Calculated properties

According to LDA, the neutral V_Ge defect (site 2 of 5) in monoclinic SiGe5N8 (Pm) (28-atom supercell, referenced to the pure elements) (remark: doubtful: it includes the strain energy of another functional's geometry) has a defect formation energy of 9.3 eV.
At the GGA-PBE level, the neutral B_i defect in tetragonal LiPt6Pd (P4/mmm) (32-atom supercell, referenced to the pure elements) shows a defect formation energy of -0.5 eV.
At the optB86b-vdW level, the neutral V_Te defect (site 6 of 6) in trigonal CdHg3Zn2Te6 (P3m1) (36-atom supercell, referenced to the pure elements) (remark: doubtful: it includes the strain energy of another functional's geometry) shows a defect formation energy of 0.8 eV.
At the r²SCAN level, a neutral Ti vacancy (site 1 of 2) in Ti3VO8 (Cmmm) (24-atom cell, from the pure elements) (remark: doubtful: it includes the strain energy of another functional's geometry) shows a defect formation energy of 11.9 eV.
According to LDA, the neutral Zn_Al defect (site 2 of 2) in defect chalcopyrite ZnAl2Se4 (35-atom supercell, referenced to the pure elements) (remark: doubtful: it includes the strain energy of another functional's geometry) has a defect formation energy of 1.9 eV.
According to GGA-PBE, the neutral V_N defect (next to 2 W and 3 Zr) in hexagonal ZrWN2 (P-6m2) (32-atom supercell, referenced to the pure elements) (remark: doubtful: it includes the strain energy of another functional's geometry) has a defect formation energy of 1.4 eV.
At the MACE-MPA-0 (machine-learned potential) level, the neutral V_Sb defect (site 3 of 3) in trigonal GeBiSb3Te7 (P3m1) (36-atom supercell, referenced to the pure elements) (remark: doubtful: it includes the strain energy of another functional's geometry) shows a defect formation energy of 0.7 eV.
At the r2SCAN+D3(BJ)-ATM level, a neutral Pt vacancy in HfPtSi (F-43m) (24-atom cell, from the pure elements) shows a defect formation energy of 3.3 eV.
At the GGA-PBE level, the neutral V_Sc defect in tetragonal ScTaFeCo (P4mm) (32-atom supercell, referenced to the pure elements) shows a defect formation energy of 2.7 eV.
At the PET-OMAD-S (machine-learned potential) level, the neutral V_Ge defect in hexagonal ScAuGe (P63mc) (36-atom supercell, referenced to the pure elements) shows a defect formation energy of 2.2 eV.
At the PET-MAD-S 1.6 (machine-learned potential) level, a neutral K vacancy in KRbSn2O3 (R-3m) (28-atom cell, from the pure elements) shows a defect formation energy of 2.5 eV.
At the GGA-PBEsol level, the neutral C_i defect in trigonal TiHfNbC3 (P3m1) (24-atom supercell, referenced to the pure elements) shows a defect formation energy of 4.2 eV.
At the PBE+D3 level, the neutral Se_S defect in trigonal In4Se3S (P3m1) (32-atom supercell, referenced to the pure elements) (remark: doubtful: it includes the strain energy of another functional's geometry) shows a defect formation energy of 0.2 eV.
At the PBEsol+D3(BJ) level, the neutral V_Cd defect in tetragonal Cd2ZnS2Se (I-4m2) (30-atom supercell, referenced to the pure elements) (remark: doubtful: it includes the strain energy of another functional's geometry) shows a defect formation energy of 3.4 eV.
At the GGA-PBE level, a neutral H vacancy in KMgH3 (Pm-3m) (40-atom cell, from the pure elements) (remark: doubtful: it includes the strain energy of another functional's geometry) shows a defect formation energy of 1.3 eV.
According to GGA-PBE, the neutral V_Cu defect in tetragonal RhCuAl4 (I422) (24-atom supercell, referenced to the pure elements) has a defect formation energy of 1.1 eV.
At the LDA level, a neutral B interstitial in Ga3B2As5 (Cm) (30-atom cell, from the pure elements) (remark: doubtful: it includes the strain energy of another functional's geometry) shows a defect formation energy of 2.5 eV.
At the PBE+D3 level, the neutral In_Ga defect (site 1 of 2) in monoclinic In2GaAlN4 (Cm) (32-atom supercell, referenced to the pure elements) (remark: doubtful: it includes the strain energy of another functional's geometry) shows a defect formation energy of 0.8 eV.
At the GGA-PBEsol level, a neutral Sn vacancy in Mg2SnGeO6 (R3) (40-atom cell, from the pure elements) (remark: doubtful: it includes the strain energy of another functional's geometry) shows a defect formation energy of 10.1 eV.
At the r²SCAN level, the neutral Ca_Ir defect in rhombohedral SrCaIr3O8 (R3m) (26-atom supercell, referenced to the pure elements) shows a defect formation energy of -4.3 eV.
According to r²SCAN, the neutral Zn_Pb defect in cubic ZnPb (Pm-3m) (Pb-rich limit, 32-atom supercell) (remark: doubtful: it includes the strain energy of another functional's geometry) has a defect formation energy of -0.8 eV.
According to WC, the neutral V_N defect (next to 6 Sc) in tetragonal Sc3AlN4 (P4/mmm) (32-atom supercell, referenced to the pure elements) (remark: doubtful: it includes the strain energy of another functional's geometry) has a defect formation energy of 4.1 eV.
According to LDA, the neutral V_As defect (next to 1 Ga and 3 In) in CuPt-ordered InGaAs2 (R3m) (28-atom supercell, referenced to the pure elements) (remark: doubtful: it includes the strain energy of another functional's geometry) has a defect formation energy of 2.4 eV.
According to WC, the neutral V_F defect in rhombohedral LaOF (R-3m) (24-atom supercell, referenced to the pure elements) (remark: doubtful: it includes the strain energy of another functional's geometry) has a defect formation energy of 6.6 eV.
At the PET-OMat-S (machine-learned potential) level, the neutral V_Al defect in C15 CeAl2 (Al-rich limit, 24-atom supercell) shows a defect formation energy of 1.7 eV.
At the revPBE level, the neutral Si_Ti defect (site 1 of 2) in tetragonal Ti5SiN8 (I-4) (28-atom supercell, referenced to the pure elements) (remark: doubtful: it includes the strain energy of another functional's geometry) shows a defect formation energy of 0.8 eV.
At the rev-vdW-DF2 level, the neutral Te_Pt defect in rhombohedral PtTe (R-3m) (Pt-rich limit, 28-atom supercell) (remark: doubtful) shows a defect formation energy of 1.7 eV.
At the GGA-PBEsol level, the neutral V_In defect in monoclinic InAlN2 (Cm) (+1% biaxial epitaxial strain on (10-10) (ordered-phase indexing), 32-atom simulation cell, elemental phases as reference) shows a defect formation energy of 6.0 eV.
According to r2SCAN+rVV10, the neutral S_Pb defect (site 2 of 2) in monoclinic Pb3Sn3S3Te2Se (Cm) (36-atom supercell, referenced to the pure elements) (remark: doubtful: it includes the strain energy of another functional's geometry) has a defect formation energy of 1.8 eV.
At the GGA-PBEsol level, the neutral Al_Co defect in monoclinic CoAl5 (P2/m) (Co-rich limit, 24-atom supercell under +2% (001) biaxial strain ({111} of the parent cubic lattice)) (remark: doubtful: it includes the strain energy of another functional's geometry) shows a defect formation energy of 0.8 eV.
According to PBE+D3(BJ), a neutral Pt interstitial in SnPt2S6 (P-3m1) (36-atom cell, from the pure elements) has a defect formation energy of 1.2 eV.
At the PET-OMAD-S (machine-learned potential) level, the neutral V_S defect (next to 3 Nb) in trigonal NbMoSe2S2 (P3m1) (24-atom supercell, referenced to the pure elements) (remark: doubtful: it includes the strain energy of another functional's geometry) shows a defect formation energy of 2.9 eV.